Computed values

At the r2SCAN+rVV10 level, a gain peak (mostly the symmetric Si-H stretch of SiH3 bonded to Ge) in the infrared difference spectrum (after less before, reacting groups only, field normal to the surface, 20 cm-1 line width) of the step Si2H6(g) → SiH3* + SiH3* (at the two atoms of one dimer (bare Ge and bare Ge)) on H/Si(001)-(2×1) (fully covered apart from the reacting sites) (2.4 nm² supercell) (remark: the product may have lower forms) shows a harmonic frequency of 2202 1/cm.
At the r2SCAN+rVV10 level, the band of the antisymmetric Hf-O stretch of O bonded to three Hf (mixed with the antisymmetric Hf-O stretch of O bonded to two Hf; skeletal bend at Hf bonded to seven O; one mode per cell) at the reacting site before the step (O)2HfCl2* + H2O → (O)2HfCl(OH)* + HCl (earlier: HfCl4 binds at O-H and loses Cl as HCl, then the grafted group loses Cl as HCl to another O-H) on hydroxylated monoclinic HfO2(-111), with 2.3 terminal OH and 2.3 bridging OH per nm² (1.3 nm² cell) (remark: such values missed their lab check in r2SCAN+rVV10; less sure, as it couples to atoms that were held) shows a harmonic frequency of 622 1/cm and a vibrational wavenumber in the harmonic approximation with hydrogen exchanged for deuterium of 622 1/cm.
According to rev-vdW-DF2, the band of the Si-O stretch of O bonded to Hf and Si (mixed with the bend of OH bonded to Hf and Si; motion of the slab's own bonds; the lower in wavenumber of 2 such; one mode per cell) at the reacting site before the step O-H* + (O)2HfCl2* → (O)3HfCl* + HCl (earlier: HfCl4 binds at O-H and loses Cl as HCl, then the grafted group loses Cl as HCl to another O-H) on amorphous SiO2 with a surface OH density of 4.1 nm⁻² (1.5 nm² supercell) (remark: such values missed their lab check in r2SCAN+rVV10; one small patch, and a learned potential made the glass) has a harmonic frequency of 986 1/cm.
At the DFT-PBEsol level, the band of the antisymmetric Si-N stretch of NH bonded to two Si (one mode per cell) at the reacting site after the step N-H* + SiMe3(NMe2) → N-SiMe2(NMe2)* + CH4 on (0001) surface of β-Si3N4 bearing 6.0 NH2 and 6.0 NH per square nanometer (1.5 nm² supercell) (remark: such values missed their lab check in r2SCAN+rVV10; the product may have lower forms) shows a harmonic frequency of 959 1/cm.
At the RPBE at r2SCAN's lattice level, the O(i)–Al(Si) complex in 4H-carborundum (4H polytype, charge -1, Cs symmetry, local vibrational mode: the only one, an asymmetric C-O-Si stretch) shows a harmonic vibrational frequency of 1217 1/cm.
At the r2SCAN+rVV10 level, the band of the bend of OH bonded to two Al (the 3rd highest in wavenumber of 4 such; 2 modes per cell) at the reacting site after the step O-H* + MoOCl4 → O-MoOCl3* + HCl on hydroxylated α-Al2O3(0001) surface with 15.3 bridging OH groups per nm² (1.4 nm² supercell) (remark: such values missed their lab check in r2SCAN+rVV10; the product may have lower forms; less sure, as it couples to atoms that were held) shows an intensity-weighted band centre (harmonic) of 838 1/cm.
According to DFT-HSE06, the Si(Ge)–N(Ge) complex in diamond-cubic germanium (at the measured lattice, charge +1, C3v symmetry, local vibrational mode: the 2nd highest of 4, shared by the defect's N and Si, 2-fold degenerate) has a harmonic vibrational frequency (64-site supercell, single k-point) of 415 1/cm.